Calculated properties

## AlWO$_4$ [C2/m, no. 12]
r2SCAN results
bulk modulus: 266 GPa

## Ba2CaTeO6 [Fm-3m]
HSE06 results
computed least direct gap: 5.32 eV

## kutnahorite (CaMn(CO$_3$)$_2$)
r²SCAN+U results
magnetic moment: 0.00 μB per atom

## La2Zn7Ga [P-4m2]
r2SCAN results
formation energy: -0.42 eV per atom

## Cu7Si [Fm-3m]
r2SCAN results
elongation of the equilibrium shape: 1
flatness of the equilibrium shape: 1
mean surface energy of the equilibrium shape: 1.517 J/m²
formation energy of a 5 nm particle: 0.102 eV per atom
sphericity of the equilibrium shape: 0.93

## HfVSi [Pnma]
r2SCAN results
remark: the magnetic order is undecided
largest atomic moment: 0.27 μB
magnetisation: 0.00 T
size of the spin polarisation at Fermi level: 0.00 %
lead of parallel spins over the best other order: 0.0 meV per magnetic atom

## Fe$_3$Al$_8$ (10$\bar{1}$) [C2/c, no. 15]
the study of adsorption in BEEF-vdW (on RPBE's structures) results
spread of the adsorption energy of O over BEEF-vdW's ensemble: 0.33 eV
spread of the adsorption energy of N over BEEF-vdW's ensemble: 0.28 eV
spread of the adsorption energy of N less that of O over BEEF-vdW's ensemble: 0.21 eV

## alpha-ZnP2O6 [C2/c]
r²SCAN+rVV10 results
bulk modulus: 93 GPa

## Na2Sn(OH)6 [R-3]
r²SCAN+rVV10 results
shear modulus: 24 GPa
Young's modulus: 59 GPa

## YFe2B2 [I4/mmm], (104) surface
r2SCAN results
surface energy: 2.16 J/m²

## CsBiSiS4 [P21/c], (100) surface
r2SCAN results
surface energy: 0.15 J/m²

## wurtzite-stannite Cu$_2$HgGeS$_4$ [Pmn2$_1$, no. 31]
HSE06 results
computed least direct gap: 1.23 eV
experimental value: band gap = 1.6 eV (high-temperature orthorhombic)

## Zr$_2$CdAl [P4/mmm, no. 123]
r2SCAN results
formation energy: -0.29 eV per atom

## Ta$_3$Al [Pm$\bar{3}$n, no. 223]
r²SCAN+rVV10 results
volume: 17.2 Å³ per atom

## ZnIn2SnO6 [Ibca]
G0W0 from r²SCAN, before the exciton results
computed band gap by G0W0, before the exciton: 3.04 eV

## Y4ZnN3 [P63/mmc]
r2SCAN results
formation energy: -1.47 eV per atom

## beta-gallia (100)
r2SCAN results
surface energy: 0.68 J/m²

## calcium titanium oxide (20$\bar{2}$5) [R$\bar{3}$, no. 148]
r2SCAN results
surface energy: 1.08 J/m²

## GaAlTe$_3$ (010) [Cc, no. 9]
the study of adsorption in HSE06+D4 (starting from r²SCAN+rVV10's structures) results
adsorption energy of H by HSE06+D4: 0.55 eV

## Ta$_2$Al$_3$ (111) [C2/m, no. 12]
r2SCAN results
surface energy: 1.85 J/m²

## Ba$_2$TaO$_5$ [Pnma, no. 62]
HSE06 results
computed least direct gap: 2.25 eV

## Li$_9$Mn$_7$O$_{16}$ [P$\bar{1}$, no. 2]
r²SCAN+U results
formation energy: -2.16 eV per atom

## CoNb$_8$Mo$_3$O$_{32}$ [P1, no. 1]
r2SCAN results
density: 4.35 g/cm³
energy above competing phases: 82 meV/atom
cohesive energy: 6.13 eV/atom

## Mg4ZnO5 [I4/m]
HSE06 results
computed band gap: 5.21 eV

## ScTa3N6 [P21/m], (10-1) surface
r2SCAN results
remark: may be polar
surface energy: 1.07 J/m²

## Dy4Te3S4 [C2/m], (11-1) surface
HSE06, as a correction to r²SCAN+rVV10 results
remark: 4f levels left out
ionisation energy by HSE06 at the most stable face: 5.79 eV
electron affinity by HSE06: 3.73 eV

## NaCuS$_2$ [P2$_1$/c, no. 14]
DD-r²SCANH with spin-orbit coupling results
computed band gap: 2.05 eV

## Bi$_2$OSe$_2$ [P4/nmm, no. 129]
rev-vdW-DF2 results
barrier to sliding: 14.65 meV/Å²
barrier to sliding, at the harder gap if there are two: 14.65 meV/Å²

## TiAuAl2 [P4/mmm], (212) surface
r2SCAN results
surface energy: 1.78 J/m²

## Sb$_{16}$Se$_{21}$S$_3$ [P$\bar{1}$, no. 2], $\mathrm{As_{S}}$ defect
r²SCAN+rVV10, against HSE06's band edges results
defect's donor level, below the conduction-band bottom: 1.02 eV
defect's acceptor level, above the valence-band top: 0.45 eV
defect's deepest level, from the nearer band edge: 0.45 eV

## CaGeSe2 [Pnma]
r²SCAN+rVV10 results
formation energy: -1.11 eV per atom

## Ce3Rh4Si4 [Immm], (103) surface
r2SCAN results
work function: 3.21 eV